Task: estimate the PBEsol+SOC result for MnFeGe2 [No. 123] (on the lattice of MnFeSi2).
Answer: DOS near EF (about ±0.2 eV) 0.780 states/eV per atom, largest local magnetic moment (spin contribution) 0.391 μB and magnitude of the largest atomic orbital magnetic moment 0.008 μB

Q: What does N12 give for TaV7 [I4/mmm]?
A: The DOS near EF (about ±0.2 eV) is 1.826 states/eV per atom.

Task: estimate the HSE03 result for Co5Ni6Al [Immm].
Answer: DOS near EF (about ±0.4 eV) 0.366 states/eV per atom, electron spin polarization in an energy window around EF -41.92 % and largest local magnetic moment (spin contribution) 2.267 μB

Task: estimate the DFT (PBEsol) result for Pu4LaCo3 [No. 140] (remark: doubtful).
Answer: net magnetization 2.44 μB/atom

Task: estimate the DFT (r2SCAN) result for Mg4Zn4Se7Te [No. 156].
Answer: E_f -1.07 eV/atom

Task: estimate the DFT (PBEsol) result for In3GaAl2As6 [Cm].
Answer: computed bandgap 0.37 eV

Q: What does hybrid DFT (HSE06) give for Hg3GeS2Se2 [No. 65]?
A: The computed bandgap is 0.00 eV.

Q: What does hybrid DFT (HSE06) give for ZnHfO3 [No. 62]?
A: The computed minimum vertical band gap is 4.730 eV and the median of the energy distribution of optical transitions is 10.27 eV.